Computed values

CaAl2Si2-type Mg2BaAs2 (space group P-3m1)
functional: r2SCAN
theoretical Kane energy EP of the lowest direct interband transition: 4.15 eV

monoclinic Cu2GeS3 (space group Cc)
functional: r2SCAN
theoretical Kane energy EP of the lowest direct interband transition: 1.24 eV

CuAu-ordered AlGaAs2 (space group P-4m2)
functional: r2SCAN
theoretical Kane energy EP of the lowest direct interband transition: 8.58 eV

SnCdP2 chalcopyrite
functional: r2SCAN
theoretical Kane energy EP of the lowest direct interband transition: 3.88 eV